| compound | symmetry | functional | remark | result | measured |
|---|---|---|---|---|---|
| WTi5 | P-1 | DFT-r2SCAN | - | density 6.945 g/cc; average nearest-neighbor distance 2.659 Å; unit cell dimension a 2.848 Å; b-axis lattice constant 5.421 Å; c-axis length 6.999 Å; average W-site bond length (8 nearest neighbors) 2.720 Å | - |
| SnLi2SSe2 | Imm2 | DFT-HSE06 | - | density 3.677 g/cc; average nearest-neighbor distance 2.490 Å; unit cell dimension a 3.995 Å; b-axis lattice constant 12.37 Å; c-axis length 5.897 Å; average Sn-site bond length (4 nearest neighbors) 2.494 Å | - |
| Zn2Be3Se5 | R3m | DFT-r2SCAN | - | density 4.729 g/cc; average nearest-neighbor distance 2.284 Å; unit cell dimension a 3.793 Å; c-axis length 46.73 Å; average Se-site bond length (4 nearest neighbors) 2.330 Å | - |
| In3AlBa2O8 | P3 | DFT-r2SCAN | - | density 5.068 g/cc; average nearest-neighbor distance 2.047 Å; unit cell dimension a 5.603 Å; c-axis length 9.327 Å; average distance from Al to its 4 nearest neighbors 1.763 Å; average distance from In to its 4 nearest neighbors 2.032 Å | - |
| YLaCa4N4 | P2/m | DFT-r2SCAN | - | density 3.486 g/cc; average nearest-neighbor distance 2.433 Å; unit cell dimension a 6.254 Å; b-axis lattice constant 3.596 Å; c-axis length 9.633 Å; conventional unit cell angle β 102.4 degrees | - |
| LiSr2NTe | P4/mmm | DFT-r2SCAN | - | density 4.503 g/cc; average nearest-neighbor distance 2.592 Å; unit cell dimension a 5.282 Å; c-axis length 4.279 Å; average Sr-site bond length (2 nearest neighbors) 2.641 Å | - |
| Hg3CdSe4 | Pm-3m | DFT-r2SCAN | - | density 9.107 g/cc; average nearest-neighbor distance 2.863 Å; unit cell dimension a 5.727 Å; average distance from Cd to its 6 nearest neighbors 2.863 Å; average distance from Hg to its 6 nearest neighbors 2.863 Å | - |
| ZnIrHfMg | F-43m | DFT-r2SCAN | - | density 11.58 g/cc; average nearest-neighbor distance 2.778 Å; unit cell dimension a 6.415 Å; average Hf-site bond length (8 nearest neighbors) 2.778 Å | - |
| Bi3CaSr | C2/c | DFT-PBEsol | - | density 7.612 g/cc; average nearest-neighbor distance 3.296 Å; unit cell dimension a 9.110 Å; b-axis lattice constant 9.270 Å; c-axis length 8.958 Å; conventional unit cell angle β 119.5 degrees | - |
| Sn4MgSeTe4 | I4mm | DFT-r2SCAN | - | density 5.952 g/cc; average nearest-neighbor distance 3.004 Å; unit cell dimension a 4.423 Å; c-axis length 31.05 Å; average Mg-site bond length (6 nearest neighbors) 3.073 Å | - |
| Pb2TeI2 | R-3m | r²SCAN+rVV10 | - | density 6.764 g/cc; average nearest-neighbor distance 3.240 Å; unit cell dimension a 4.573 Å; c-axis length 32.37 Å; average Pb-site bond length (6 nearest neighbors) 3.242 Å | - |
| Mg2NF | R-3m | DFT-r2SCAN | - | density 3.084 g/cc; average nearest-neighbor distance 2.160 Å; unit cell dimension a 3.156 Å; c-axis length 15.28 Å; average Mg-site bond length (6 nearest neighbors) 2.233 Å | Mg2NF (tetragonal, I41/amd): density = 3.07 g/cm³ (X-ray density, powder X-ray diffraction) |
| Cd3Ge3S2Se2Te2 | Cm | DFT-PBEsol | - | density 6.309 g/cc; average nearest-neighbor distance 2.685 Å; unit cell dimension a 20.71 Å; b-axis lattice constant 4.002 Å; c-axis length 6.946 Å; conventional unit cell angle β 109.3 degrees | - |
| KICl | P1 | DFT-PBEsol | - | density 2.829 g/cc; average nearest-neighbor distance 2.906 Å; average Cl nearest-neighbor distance 2.588 Å; average I nearest-neighbor distance 2.928 Å | - |
| SbScO3 | R3m | DFT-PBEsol | - | density 4.914 g/cc; average nearest-neighbor distance 2.018 Å; unit cell dimension a 5.821 Å; c-axis length 7.417 Å; average Sc-site bond length (6 nearest neighbors) 2.124 Å | - |
| ZrTl2Cl4I2 | C2/m | DFT-r2SCAN | - | density 4.939 g/cc; average nearest-neighbor distance 2.755 Å; unit cell dimension a 13.43 Å; b-axis lattice constant 7.218 Å; conventional unit cell angle β 122.9 degrees; average I nearest-neighbor distance 2.903 Å | - |
| BiAuAs | P3m1 | DFT-r2SCAN | - | density 11.29 g/cc; average nearest-neighbor distance 2.723 Å; unit cell dimension a 4.093 Å; c-axis length 4.875 Å; average Bi-site bond length (6 nearest neighbors) 3.005 Å | - |
| MoO2F2 | Pmc2_1 | r²SCAN+rVV10 | - | density 2.810 g/cc; average nearest-neighbor distance 1.766 Å; unit cell dimension a 6.381 Å; b-axis lattice constant 3.944 Å; c-axis length 7.792 Å; average Mo-site bond length (4 nearest neighbors) 1.779 Å | MoO2F2 (phase not stated): density = 3.494 g/cm³ (298 K) |
| Zr2LaBaO5 | P4/mmm | DFT-r2SCAN | - | density 6.447 g/cc; average nearest-neighbor distance 2.274 Å; unit cell dimension a 4.198 Å; c-axis length 7.874 Å; average Zr-site bond length (5 nearest neighbors) 2.110 Å | - |
| ZnCd2Mg3S6 | P-4m2 | DFT-r2SCAN | - | density 3.343 g/cc; average nearest-neighbor distance 2.442 Å; unit cell dimension a 4.019 Å; c-axis length 17.08 Å; average S-site bond length (4 nearest neighbors) 2.464 Å | - |
| ZnCoLa | P-6m2 | DFT-r2SCAN | doubtful: a missing or small moment may come from starting with too little spin, or none | density 7.071 g/cc; average nearest-neighbor distance 2.665 Å; unit cell dimension a 4.188 Å; c-axis length 4.070 Å; average Co-site bond length (3 nearest neighbors) 2.418 Å | - |
| VAu | P4/nmm | DFT-r2SCAN | - | density 13.27 g/cc; average nearest-neighbor distance 2.672 Å; unit cell dimension a 3.201 Å; c-axis length 6.057 Å; average V-site bond length (14 nearest neighbors) 2.874 Å | - |
| HfZrMo3Cr | R3m | DFT-r2SCAN | - | density 9.770 g/cc; average nearest-neighbor distance 2.761 Å; average distance from Hf to its 16 nearest neighbors 3.126 Å; average distance from Zr to its 16 nearest neighbors 3.126 Å | - |
| MgPdYGe2 | I-4m2 | DFT-r2SCAN | - | density 6.435 g/cc; average nearest-neighbor distance 2.633 Å; unit cell dimension a 4.092 Å; c-axis length 11.24 Å; average Mg-site bond length (4 nearest neighbors) 2.599 Å | - |
| TaLaTe4 | Cmc2_1 | DFT-r2SCAN | - | density 6.913 g/cc; average nearest-neighbor distance 2.837 Å; unit cell dimension a 5.363 Å; b-axis lattice constant 20.19 Å; c-axis length 7.369 Å; mean first-shell distance ⟨R⟩ for the Te site 2.761 Å | - |
| CuAu6 | P4/mmm | DFT-r2SCAN | - | density 16.35 g/cc; average nearest-neighbor distance 2.803 Å; unit cell dimension a 3.967 Å; c-axis length 8.037 Å; average Cu-site bond length (12 nearest neighbors) 2.832 Å | - |
| Ru2TiMg | P4/mmm | DFT-r2SCAN | - | density 7.767 g/cc; average nearest-neighbor distance 2.644 Å; unit cell dimension a 3.075 Å; c-axis length 6.201 Å; average Ti-site bond length (8 nearest neighbors) 2.617 Å | - |
| CmCo2 | Fd-3m | DFT-PBEsol | not the ground state | density 14.08 g/cc; average nearest-neighbor distance 2.621 Å; unit cell dimension a 7.009 Å; average Co-site bond length (6 nearest neighbors) 2.478 Å | - |
| InCdRbF6 | P312 | DFT-r2SCAN | - | density 4.100 g/cc; average nearest-neighbor distance 2.187 Å; unit cell dimension a 5.837 Å; average F-site bond length (2 nearest neighbors) 2.163 Å | - |
| Ti2ZrS5Se | P3m1 | r²SCAN+D3(BJ) | - | density 3.784 g/cc; average nearest-neighbor distance 2.481 Å; unit cell dimension a 3.522 Å; c-axis length 17.41 Å; average Ti-site bond length (6 nearest neighbors) 2.469 Å | - |
| GaKS2 | C2/c | DFT-r2SCAN | - | density 2.648 g/cc; average nearest-neighbor distance 2.518 Å; unit cell dimension a 8.111 Å; b-axis lattice constant 10.43 Å; c-axis length 6.001 Å; conventional unit cell angle β 121.2 degrees | - |
| Hf3N4 | Fd-3m | DFT-r2SCAN | - | density 10.63 g/cc; average nearest-neighbor distance 2.111 Å; unit cell dimension a 9.042 Å; average distance from Hf to its 4 nearest neighbors 2.155 Å | Hf3N4 (cubic (c-Hf3N4), I-43d): density = 13.06 g/cm³ |